Simulation summary

clean MgO(100), surface Mg atom (bonded to 4 O, and to 2 F of the adsorbate; level with the adsorbate-free surface's top heavy atom; one of 2 alike) beside reacted hexafluorobutadiene (split into C4F5 (on Mg and O) and F (on Mg)), adsorbed at a surface density of 0.71 × 10¹⁴ per cm²; PBEsol ΔSCF on r2SCAN+rVV10 geometries (remark: its lab check passed, but had no case like this; other products may be lower); Mg 2p3/2 binding energy shift relative to the substrate peak: 1.05 eV
HfN (Fm-3m), Cl migration by the interstitial mechanism, at rest Cl takes a site of N and pushes that atom out; PBEsol + harmonic transition-state theory on rescaled r2SCAN geometries and vibrations (remark: not checked against measurements; the small cell strains the interstitial, raising its energy; the small cell strains the saddle, raising its energy; most of the impurity would be trapped at vacancies, so a measured diffusivity would be lower); common logarithm of the diffusion constant in m² s⁻¹ at 100 °C: -33.4; common logarithm of the diffusion constant in m² s⁻¹ at 400 °C: -21.7; common logarithm of the diffusion constant in m² s⁻¹ at 800 °C: -16.3; activation energy for diffusion from the Arrhenius slope at 400 °C: 1.94 eV; base-10 logarithm of the Arrhenius prefactor for diffusion in m²/s at 400 °C: -7.2
SiC (P63mc, hexagonal), (10-10) face, B4 structure, 18.6-Å-thick slab, structure optimized in the 1×1 lateral cell, atomic layers 1.77 Å apart at the cleavage plane, top and bottom each ending in Si and C; r2SCAN (remark: on a k-mesh that may miss the band edges); calculated slab Eg (incl. surface states): 1.81 eV
a Si dangling bond (backed by three C) near the interface of Al2O3 on 4H-SiC(0001), 0.8 Å into the 4H-SiC from interface 1, the Si face, (0001), of 4H-SiC against Al2O3, total charge 0, reaction: Si• + NH3 → Si-NH2 + H; r2SCAN (remark: one path at one site in one model; an end point may not be fully relaxed; not checked against measurements); EFS − E(DB⁰) − E(NH3, gas): -0.37 eV
rhenium in place of an tungsten atom in amorphous Ni55W45, mean of the per-site values; r2SCAN (remark: not checked against measurements; a learned potential made the glass; only 1 site gave a value; sites were chosen for an easy hop of the host's atom); defect-pair binding energy with a neighbouring V_W (positive: attractive, negative: repulsive): -0.02 eV; hopping barrier to a neighbouring vacant W site: 1.07 eV
aqueous conversion of [Ba(C3H2O4)(OH)(H2O)5]⁻ (distorted capped trigonal prismatic, singlet, ligand bound by 1 carboxyl O) to [Ba(C3H2O4)(OH)(H2O)3]⁻ (pentagonal bipyramidal, singlet, ligand bound by 3 carboxyl O), balanced by liquid water; ligand, in any protonation state: malonate; LC-ωPBE-D3(BJ)/SMD//B3LYP-D4 with no outer waters (remark: not checked against measurements); ΔG° at 25 °C: -9.0 kJ/mol
a-GaZnO (Ga:Zn = 5:1), O atom (neighbours Ga at 1.80 Å (which has 4 O), Ga at 1.87 Å (5 O), Ga at 2.12 Å (6 O)), pristine structure from quench run 7, 1 eV line broadening, absolute energy scale set by the measured peak of ZnO; LAK with a full core hole on r2SCAN geometries (remark: not checked against measurements; a learned potential made the glass); cross section at the 1st of 3 maxima in the O K-edge NEXAFS spectrum: 1.41 Mb; σ_peak (O K-edge, 2nd of 3 peaks): 0.70 Mb; absolute height of the 3rd of 3 oxygen K-edge absorption peaks: 0.43 Mb
zinc-blende GaAs, oxygen–silicon complex (O_As–Si_Ga), charge -1, spin 1/2, about Cs symmetry, nucleus: Si with 1 O at 1.60 Å and 3 As at 2.37 to 2.50 Å, part of the defect, 3.8 Å from the atom with the most spin; HSE06 (remark: this charge is never the stable one; rough, as it's sensitive to the k-mesh; the isotropic part lacks core polarization); weakest principal silicon-29 hyperfine coupling: 0.34 MHz; median-magnitude eigenvalue of A(²⁹Si): 0.40 MHz; ²⁹Si principal hyperfine coupling constant of largest magnitude: 0.75 MHz